Simulation summary

[SevenNet-l3i5 (machine-learned potential)] TiMo3 in P2/m, no. 10: K0 = 216 GPa
[r²SCAN] SnGe in F-43m, +1.5% biaxial strain in the (001) plane: cell volume per atom = 29.2 Å^3/atom
[PBE] B1 HfC: average DOS within approximately ±0.2 eV of the Fermi level = 0.140 states/eV per atom
[r²SCAN] ScAlN2 in P4/nmm, no. 129, +1.6% (001) biaxial strain: cell volume per atom = 10.2 Å^3/atom